First-principles data

DFT-LDA predicts that a (110)-oriented ScNaCs$_{2}$F$_{6}$ surface [#225] (film thickness 6.1 Å) has a surface energy of 0.47 J/m².